formula; system; theory; remark; result
interstitial H in a stack of monoclinic HfO2(010) between Mo(110) electrodes with 5.6 more O per nm²; 4.1 Å from the electrode's outer plane at interface 1, in the monoclinic HfO2, 9.4×10¹³ per cm²; DFT-r2SCAN; "one site in one model; the defect moves or rebonds away from this site"; "number of electrons the electrode gains from the defect, from Bader analysis -0.38; hydrogen Bader charge -0.62 e; H–Hf bond length, the shortest bond of the H atom 2.1 angstrom"
interstitial O in a stack of amorphous Al2O3 between TiN(001) electrodes with 5.2 more O per nm²; 2.1 Å from the electrode's outer plane at interface 2, 8.6×10¹³ per cm²; DFT-PBEsol; "one site in one model; the defect moves or rebonds away from this site; includes another atom's leaving its site"; "number of electrons the electrode gains from the defect, from Bader analysis -1.44; oxygen Bader charge -1.35 e"